Computed values

compound; case; functional; remark; result
gaseous VMe⁺; cation of: methylvanadium; ωB97M-V//ωB97X-D3(BJ); a structure keeps a stray imaginary mode; GS spin multiplicity 4
gaseous Mo(NtBu)2(OH)⁺; cation of: bis(tert-butylimido)(hydroxo)molybdenum; ωB97M-V//ωB97X-D3(BJ); -; GS spin multiplicity 1
gaseous SiHF; name: fluorosilylene; ωB97M-V//ωB97X-D3(BJ); -; GS spin multiplicity 1
gaseous Ti(NMe2)(OH)2⁻; anion of: (dimethylamido)dihydroxotitanium; ωB97M-V//ωB97X-D3(BJ); a ground state's spin is unsure; GS spin multiplicity 1
gaseous Sn(nBu)Cl2⁺; cation of: butyldichlorotin; ωB97M-V//ωB97X-D3(BJ); -; GS spin multiplicity 1
gaseous V(NEt2)4; -; ωB97M-V//PBE0-D3(BJ); -; multiplicity of the most stable spin state 2
gaseous Hf(MeCp)2Me⁺; cation of: methylbis(methylcyclopentadienyl)hafnium; ωB97M-V//ωB97X-D3(BJ); -; GS spin multiplicity 1
gaseous MoCp2⁻; anion of: bis(cyclopentadienyl)molybdenum; ωB97M-V//ωB97X-D3(BJ); -; GS spin multiplicity 2
gaseous NiCl2(PH3); name: dichloro(phosphine)nickel; ωB97M-V//ωB97X-D3(BJ); -; GS spin multiplicity 3
gaseous LuBr⁻; anion of: lutetium monobromide; ωB97M-V//ωB97X-D3(BJ); more diffuse functions might bind the anion more; GS spin multiplicity 2
gaseous B(NH3)⁺; cation of: ammineboron; ωB97M-V//ωB97X-D3(BJ); -; GS spin multiplicity 1
gaseous RuHCl3; -; ωB97M-V//ωB97X-D3(BJ); a ground state's spin is unsure; GS spin multiplicity 1
gaseous WClBr2; name: dibromochlorotungsten; ωB97M-V//ωB97X-D3(BJ); -; GS spin multiplicity 4
gaseous NiO2; name: nickel dioxide; ωB97M-V//ωB97X-D3(BJ); a ground state's spin is unsure; GS spin multiplicity 5
gaseous MoCp2Me2; name: bis(cyclopentadienyl)dimethylmolybdenum; ωB97M-V//ωB97X-D3(BJ); -; GS spin multiplicity 1
gaseous Rh(CO)(N2)⁻; anion of: carbonyl(dinitrogen)rhodium; ωB97M-V//ωB97X-D3(BJ); -; GS spin multiplicity 1
gaseous TiCpH2⁺; rearranged, cation of: (cyclopentadienyl)dihydridotitanium; ωB97M-V//ωB97X-D3(BJ); -; GS spin multiplicity 3
gaseous ZrMe3⁺; cation of: trimethylzirconium; ωB97M-V//ωB97X-D3(BJ); -; GS spin multiplicity 1
gaseous Cr(dmamp)3; dmamp: 1-dimethylamino-2-methyl-2-propoxo; ωB97M-V//PBE0-D3(BJ); -; multiplicity of the most stable spin state 4
gaseous Co(MeCp)(CO)⁻; anion of: carbonyl(methylcyclopentadienyl)cobalt; ωB97M-V//ωB97X-D3(BJ); spin-contaminated; GS spin multiplicity 2
gaseous Mo(C2H4)(CO)4⁻; anion of: tetracarbonyl(ethylene)molybdenum; ωB97M-V//ωB97X-D3(BJ); -; GS spin multiplicity 2
gaseous WCl(OH)⁺; cation of: chloro(hydroxo)tungsten; ωB97M-V//ωB97X-D3(BJ); -; GS spin multiplicity 4
gaseous Ru(OAc)⁺; cation of: (acetato)ruthenium; ωB97M-V//ωB97X-D3(BJ); -; GS spin multiplicity 3
gaseous RuF⁺; cation of: ruthenium monofluoride; ωB97M-V//ωB97X-D3(BJ); -; GS spin multiplicity 5